Calculated properties

Q: What does r2SCAN+rVV10 give for the reaction Si-Si + HCl → Si-Cl + H-Si of one molecule with one Si-Si bond in amorphous hydrogenated silicon carbide (a-SiC:H) containing 42 at.% hydrogen (Si<sub>40</sub>C<sub>44</sub>H<sub>60</sub> model) (at one 2.49 Å bond picked for a low product, with the attacked Si bonded to 1 H, 2 C and 1 Si, and the leaving Si to 3 C and 1 Si at angles of 98°, 107° and 135° to the bond) (remark: the glass is a bond-switching model)?
A: The zero-point vibrational energy correction for the pre-reactive complex with respect to the separated molecule and glass is 0.06 eV and the zero-point energy correction to the reaction energy (relative to the free gas and the empty glass) is 0.12 eV.

Q: What does r2SCAN+rVV10 give for the reaction Si-O + H2O → Si-OH + H-O of one molecule with one Si-O bond in non-crystalline Si<sub>2</sub>N<sub>2</sub>O (site selected as typical, Si–O distance 1.64 Å, first shell of 1 O and 3 N for the attacked Si and 2 Si for the leaving O, Si–O–Si = 128°) (remark: a learned potential made the glass)?
A: The zero-point vibrational energy correction for the pre-reactive complex with respect to the separated molecule and glass is 0.09 eV.

Task: estimate the r2SCAN+rVV10 result for the reaction Si-CH3 + H2 → Si-H + CH4 of one molecule with one Si-CH3 bond in amorphous carbon-doped silicon oxide (SiCOH) with a methyl/Si molar ratio of two thirds (represented by Si<sub>27</sub>C<sub>18</sub>O<sub>45</sub>H<sub>54</sub>) (scission of a representative 1.84 Å bond, with 3 O and 1 C around the attacked silicon and 3 H and 1 Si around the leaving carbon, whose other bonds lie 110°, 110° and 111° from it) (remark: the glass is a bond-switching model).
Answer: zero-point vibrational energy correction for the pre-reactive complex with respect to the separated molecule and glass 0.03 eV and zero-point contribution to the reaction energy (referenced to the isolated molecule and the empty glass, by-product in the gas phase) 0.19 eV

Q: What does r2SCAN+rVV10 give for the reaction Si-O + H2O → Si-OH + H-O of one molecule with one Si-O bond in non-crystalline SiOCN with 11 atom % H (represented by Si<sub>40</sub>O<sub>40</sub>N<sub>18</sub>C<sub>10</sub>H<sub>14</sub>) (site selected as typical, Si–O distance 1.62 Å, first shell of 3 O and 1 N for the attacked Si and 2 Si for the leaving O, Si–O–Si = 120°) (remark: the glass is a bond-switching model)?
A: The zero-point vibrational energy correction for the pre-reactive complex with respect to the separated molecule and glass is 0.09 eV.

Task: estimate the r2SCAN+rVV10 result for the reaction Al-O + H2O → Al-OH + H-O of one molecule with one Al-O bond in non-crystalline Al<sub>2</sub>O<sub>3</sub> (local geometry of one bond selected for a low transition state: length 1.72 Å, Al–O–Al angles involving it 127° and 148°, 4 O nearest neighbours at the attacked Al, 3 Al at the leaving O) (remark: a learned potential made the glass; other bonds change too; includes a lasting rearrangement of the glass).
Answer: zero-point vibrational energy correction for the pre-reactive complex with respect to the separated molecule and glass 0.12 eV

Task: estimate the r2SCAN+rVV10 result for the reaction Si-C + NH3 → Si-NH2 + H-C of one molecule with one Si-C bond in amorphous SiBCN with 8% H (modelled as Si28B24N54C8H10) (at one 1.77 Å bond picked for a low transition state and for a low product, with the attacked Si bonded to 2 N and 1 C, and the leaving C to 1 B and 2 Si at angles of 110° and 117° to the bond) (remark: the glass is a bond-switching model; this glass's gap and easiest reactions may be those of defects).
Answer: zero-point vibrational energy correction for the pre-reactive complex with respect to the separated molecule and glass 0.15 eV

Task: estimate the r2SCAN+rVV10 result for the reaction Si-O + H2O → Si-OH + H-O of one molecule with one Si-O bond in low-density amorphous form of SiO<sub>2</sub> (single typical site: bond length 1.63 Å, Si under attack with 4 O neighbors, departing O with 2 Si neighbors and a bond angle of 136°) (remark: the glass is a bond-switching model).
Answer: zero-point vibrational energy correction for the pre-reactive complex with respect to the separated molecule and glass 0.12 eV, zero-point energy (ZPE) contribution to the transition state energy, referenced to the isolated molecule and the empty glass 0.03 eV and zero-point energy correction to the reaction energy (relative to the free gas and the empty glass) 0.09 eV

Q: What does r2SCAN+rVV10 give for the reaction Si-N + H2S → Si-SH + H-N of one molecule with one Si-N bond in amorphous Si<sub>36</sub>N<sub>22</sub>C<sub>28</sub>H<sub>54</sub> (SiCN:H, [H] = 39 at.%) (N bound to 3 Si is displaced from Si with 1 N and 3 C ligands, at a single representative 1.75 Å bond forming Si–N–Si angles of 119° and 143°) (remark: the glass is a bond-switching model)?
A: The zero-point vibrational energy correction for the pre-reactive complex with respect to the separated molecule and glass is 0.07 eV, the zero-point energy (ZPE) contribution to the transition state energy, referenced to the isolated molecule and the empty glass is 0.00 eV and the zero-point energy correction to the reaction energy (relative to the free gas and the empty glass) is 0.14 eV.

Task: estimate the r2SCAN+rVV10 result for the reaction B-O + HF → B-F + H-O of one molecule with one B-O bond in borophosphosilicate glass (Si<sub>28</sub>B<sub>6</sub>P<sub>4</sub>O<sub>75</sub>, B:P:Si = 3:2:14) (for cleavage of an individual 1.37 Å B–O bond chosen for a low-lying transition state, target B bearing 3 O, departing O shared by 1 B and 1 Si, bridging angle 127°) (remark: the glass is a bond-switching model).
Answer: zero-point vibrational energy correction for the pre-reactive complex with respect to the separated molecule and glass 0.07 eV, zero-point energy (ZPE) contribution to the transition state energy, referenced to the isolated molecule and the empty glass -0.02 eV and zero-point energy correction to the reaction energy (relative to the free gas and the empty glass) 0.10 eV

Task: estimate the r2SCAN+rVV10 result for the reaction Si-O + H2O → Si-OH + H-O of one molecule with one Si-O bond in non-crystalline MgSiO<sub>3</sub> (for cleavage of an individual 1.55 Å Si–O bond chosen for a low-lying transition state, target Si bearing 4 O, departing O shared by 1 Si and 1 Mg, bridging angle 151°) (remark: a learned potential made the glass; other bonds change too).
Answer: zero-point vibrational energy correction for the pre-reactive complex with respect to the separated molecule and glass 0.12 eV

Q: What does r2SCAN+rVV10 give for the reaction Al-O + H2O → Al-OH + H-O of one molecule with one Al-O bond in non-crystalline Zr<sub>2</sub>Al<sub>2</sub>O<sub>7</sub> (for cleavage of one typical Al–O bond of length 1.81 Å, Al center bound to 5 O, departing O bound to 1 Al and 2 Zr, angles at O of 112° and 133° to the bond) (remark: a learned potential made the glass; other bonds change too)?
A: The zero-point vibrational energy correction for the pre-reactive complex with respect to the separated molecule and glass is 0.11 eV.

Task: estimate the r2SCAN+rVV10 result for the reaction Si-O + HF → Si-F + H-O of one molecule with one Si-O bond in non-crystalline Zn<sub>2</sub>SiO<sub>4</sub> (for cleavage of one typical Si–O bond of length 1.65 Å, Si center bound to 4 O, departing O bound to 1 Si and 2 Zn, angles at O of 117° and 134° to the bond) (remark: a learned potential made the glass).
Answer: zero-point vibrational energy correction for the pre-reactive complex with respect to the separated molecule and glass 0.05 eV